{"compound": "Pd14AgSb", "space_group": "P4/mmm, No. 123", "method": "DFT-r2SCAN", "real part of the dielectric function at 633 nm": -12, "ε2 at 633 nm": 20}
{"compound": "LaAgGa3", "space_group": "I4mm, No. 107", "method": "DFT-r2SCAN", "real part of the dielectric function at 633 nm": -6.9, "ε2 at 633 nm": 26}
{"compound": "YbCo6Ge6", "space_group": "P6/mmm, No. 191", "method": "DFT-r2SCAN", "real part of the dielectric function at 633 nm": 4.1, "ε2 at 633 nm": 17}
{"compound": "MgPdCuAl", "space_group": "F-43m, No. 216", "method": "DFT-r2SCAN", "real part of the dielectric function at 633 nm": -7.6, "ε2 at 633 nm": 3.4}
{"compound": "Y3RuGa", "space_group": "Fmmm, No. 69", "method": "DFT-r2SCAN", "real part of the dielectric function at 633 nm": 0.60, "ε2 at 633 nm": 20}
{"compound": "Ca2IrZn6", "space_group": "P-3m1, No. 164", "method": "DFT-r2SCAN", "real part of the dielectric function at 633 nm": -10, "ε2 at 633 nm": 19}
{"compound": "Y3Au4Al7", "space_group": "C2/m, No. 12", "method": "DFT-r2SCAN", "real part of the dielectric function at 633 nm": -4.6, "ε2 at 633 nm": 21}
{"compound": "Mg3CuZn2", "space_group": "Cmmm", "method": "DFT-r2SCAN", "real part of the dielectric function at 633 nm": -33, "ε2 at 633 nm": 13}
{"compound": "HfZrAs2S2", "space_group": "Imm2, No. 44", "method": "DFT-r2SCAN", "real part of the dielectric function at 633 nm": 16, "ε2 at 633 nm": 19}
{"compound": "Pd5Sn3", "space_group": "Cmmm, No. 65", "method": "DFT-r2SCAN", "real part of the dielectric function at 633 nm": -4.8, "ε2 at 633 nm": 15}
{"compound": "Sr2Bi3", "space_group": "Immm, No. 71", "method": "r²SCAN+rVV10", "real part of the dielectric function at 633 nm": 3.4, "ε2 at 633 nm": 15}
{"compound": "Sc3Zr3IrTe2", "space_group": "P-62m, No. 189", "method": "DFT-r2SCAN", "real part of the dielectric function at 633 nm": -0.83, "ε2 at 633 nm": 16}